DFT results

formula; space group; system; method; remark; result
ZrNb2Mo2; -; (001) film, about 9 Å thick (on the ordered crystal's own axes), with W for the outermost Mo; DFT-r2SCAN; -; N(E) within ~0.2 eV of EF 1.093 states/eV per atom
CaPd2In7(100) surface; I4/mmm, #139; 4.6 Å thick film; rev-vdW-DF2; -; N(E) within ~0.2 eV of EF 0.717 states/eV per atom
Mg6MnGa2; -; (10-10) surface slab, around 14 Å in thickness, indices relative to the ordered structure's axes, outermost Ga exchanged for Al; DFT-r2SCAN; -; "N(E) within ~0.2 eV of EF 0.488 states/eV per atom; spin polarization near EF -25.39 %; maximum site-projected spin moment 3.894 μ_B"
TaMoSi2C4(11-20) surface; P3m1, #156; 6.3 Å thick film; r²SCAN+SOC; -; N(E) within ~0.2 eV of EF 0.230 states/eV per atom
TiNi4(110) surface; I4/m, #87; 11.9 Å thick film; DFT-HSE06; -; N(E) within ~0.2 eV of EF 0.659 states/eV per atom
Hf4AlC2Se; P-6m2, #187; -; DFT-r2SCAN; -; N(E) within ~0.2 eV of EF 0.181 states/eV per atom
LiSnS2(11-20) surface; R-3m, #166; 9.4 Å thick film; DFT-HSE06; -; N(E) within ~0.2 eV of EF 0.140 states/eV per atom
Heusler MgNi2Sb(110) surface; -; 10.8 Å thick film; DFT-PBEsol; -; N(E) within ~0.2 eV of EF 0.535 states/eV per atom
SrAgAl2Si(100) surface; Imm2, #44; 6.3 Å thick film; v2-sregTM; doubtful; N(E) within ~0.2 eV of EF 0.587 states/eV per atom
Pt5In; -; (010) surface slab, thickness ≈ 8 Å, indexed as {110} in the underlying cubic cell; DFT-PBEsol; -; N(E) within ~0.2 eV of EF 1.242 states/eV per atom
Zr2NiZn3; -; (10-10) film, about 9 Å thick (on the ordered crystal's own axes), with Hg for the outermost Zn; HSE12; -; "N(E) within ~0.2 eV of EF 0.428 states/eV per atom; spin polarization near EF 4.40 %; maximum site-projected spin moment 0.849 μ_B"
Mg3La3Pt2Pd; P-62m; (10-10) surface, 19.8 Å film; r²SCAN+SOC; -; N(E) within ~0.2 eV of EF 0.770 states/eV per atom
HfZr2MoC4; C2/m, #12; -; v2-sregTM; -; N(E) within ~0.2 eV of EF 0.336 states/eV per atom
Co2SnGe; P21/c; (010) surface, 9.4 Å film; DFT-HSE06; -; N(E) within ~0.2 eV of EF 0.356 states/eV per atom
Ag2V3S6Te(10-10) surface; P-62m, #189; 14.1 Å thick film; SG4; -; N(E) within ~0.2 eV of EF 0.329 states/eV per atom
Pt8Ag; I4/mmm; (100) surface, 15.1 Å film; DFT-PBEsol; -; N(E) within ~0.2 eV of EF 1.275 states/eV per atom